r2SCAN meta-GGA gives Ga1 O6 Pb2 Ta1 (#225) a volumetric mass density of 10.09 g/cm3, an E$_{hull}$ (compound itself excluded from the hull) of 51 meV/atom and an E$_{coh}$ per atom of 5.46 eV/atom.

HSE06 hybrid DFT gives O6 Rb2 Sn1 Te1 (#163) a calculated smallest direct gap of 4.34 eV.

r2SCAN meta-GGA gives Mo3 Se4 Zn1 (#1) an E$_{form}$ of -0.58 eV/atom.

HSE06 hybrid DFT gives MnFeGaS4 (I-4) a maximum local moment m$_{max}$ of 4.24 μB, a magnetization of 0.00 T and a ferromagnetic stabilization energy relative to the lowest competing magnetic order of -163 meV per magnetic atom.

r2SCAN meta-GGA gives F5 Li3 Pd1 (#63) a total magnetic moment per atom of 0.00 Bohr magnetons per atom.

r²SCAN+U predicts that MnO(OH)2 (Cm) has a total magnetic moment per atom of 0.00 Bohr magnetons per atom.

r2SCAN meta-GGA gives Cr2 Pu2 S5 (#11) a volume of 21.7 Å³/atom.

r2SCAN meta-GGA predicts that β-W-type Nb$_3$In has a volumetric mass density of 8.75 g/cm3, an E$_{coh}$ per atom of 5.48 eV/atom and a total density of states (TDOS) at E$_F$ of 1.62 per eV per atom.

r²SCAN+rVV10 gives Ag3 Cu1 F6 (#87) a maximum local moment m$_{max}$ of 1.04 μB, a magnetization of 0.00 T and a ferromagnetic stabilization energy relative to the lowest competing magnetic order of -31 meV per magnetic atom.

HSE06 hybrid DFT predicts that Be1 Li1 N1 (#198) has a calculated electronic band gap of 4.38 eV.

r2SCAN meta-GGA gives Co2 O10 V3 (#2) a total magnetic moment per atom of 0.07 Bohr magnetons per atom.

r²SCAN+rVV10 predicts that Co5S4Br2 (Pm) has a maximum local moment m$_{max}$ of 2.25 μB, a magnetization of 0.15 T and a magnitude of the spin polarization at the Fermi level of 32 %.

r2SCAN meta-GGA gives B1 Sc3 Tl1 (#221) a total magnetic moment per atom of 0.00 Bohr magnetons per atom.

r²SCAN+rVV10 gives CrIBr2 (P1) a volume of 29.4 Å³/atom.

r2SCAN meta-GGA gives H7 Mg2 Mn1 (#111) an E$_{form}$ of -0.19 eV/atom.

DFT (PBEsol) gives chalcopyrite zinc silicon arsenide an E$_{form}$ of -0.17 eV/atom. In the lab, it shows a formation enthalpy of -92.9 kJ/mol.